Simulation summary

At the r2SCAN and r2SCAN+rVV10 level, GaInBa₂S₅ in Cmc2₁ shows an ωLO,max of 393 1/cm. At the r2SCAN+U and HSE06 level, NiSr₂TeO₆ in I4/m shows an ωLO,max of 754 1/cm. According to r2SCAN+U and HSE06, BaMn₂P₂O₈ in R3̄ has an ωLO,max of 1175 1/cm. At the r2SCAN+U and HSE06 level, CoCaSi₂O₆ in C2/c shows an ωLO,max of 1130 1/cm. At the r2SCAN and r2SCAN+rVV10 level, Sr₃Ba₃As₄P₂ in P6̄2m shows an ωLO,max of 224 1/cm. At the DFT (r2SCAN) level, Rb3PtH5 in P4/mbm shows an ωLO,max of 1746 1/cm. At the r2SCAN and r2SCAN+rVV10 level, C₃HO₆Tb in Pnma (remark: has imaginary modes) shows an ωLO,max of 3145 1/cm. According to DFT (r2SCAN), NZP-type calcium zirconium phosphate has an ωLO,max of 1252 1/cm. At the DFT (r2SCAN) level, Sr₂Li₃C₆O₆N₆F in P6₃/m shows an ωLO,max of 1593 1/cm. According to DFT (r2SCAN), Te₂SO₄F₆ in P2₁2₁2₁ has an ωLO,max of 1157 1/cm. At the r2SCAN+U level, Sr2CoTaO6 in Fm-3m shows an ωLO,max of 777 1/cm. At the DFT (r2SCAN) level, Nb₃LaO₉ in C2 shows an ωLO,max of 967 1/cm. According to r2SCAN+U and HSE06, zircon-type uranium orthosilicate has an ωLO,max of 1037 1/cm. According to r2SCAN and r2SCAN+rVV10, Hg2TeBr3 in P21/c has an ωLO,max of 190 1/cm. At the r2SCAN and HSE06 level, GdCuO3 in Pnma shows an ωLO,max of 673 1/cm. At the r2SCAN+U and HSE06 level, MoInBa₂O₆ in I4/mmm shows an ωLO,max of 766 1/cm.